Simulation summary

[r2SCAN+rVV10] scandium indium sulfide ScInS3 (space group #141): magnetic moment = 0.0 μ_B/atom
[r2SCAN+rVV10] nickel indium antimonide Ni4InSb12 (space group #204): magnetic moment = 0.0 μ_B/atom
[r2SCAN] Sc16Ge15RuO56 (space group #166): formation energy = -2.7 eV per atom
[r2SCAN] lithium copper silicide LiCu2Si (space group #225), (210) surface plane: work function φ = 3.9 eV
[r2SCAN] Na3ZrTaSi3O12 (space group Cc): ε_∞ (r2SCAN) = 3.00
[PBEsol] Zr2CN (space group #166): bulk modulus B = 253 GPa
[r2SCAN+rVV10] Ag8Cd3Sn4WSe12S4 (space group #8): magnetic moment = 0.0 μ_B/atom
[HSE06] Rb2LaIO6 (space group #166): calculated E_gap = 4.1 eV